DFT results

The point defect Ge(Al) (site 1 of 3) in rhombohedral GaAl5N5P [R3] (1/10 substitution) was studied in PBEsol, where its a equals 5.668 angstrom, its c equals 15.72 angstrom, its average distance from the impurity site to the 3 nearest atoms equals 2.055 angstrom and its per-atom volume change ΔV/V0 equals 1.671 %. tetragonal Mn-Ga-Sn compound MnGaSn [I4/mmm] was studied in r2SCAN, where its magnetic moment equals 1.15 μB per atom.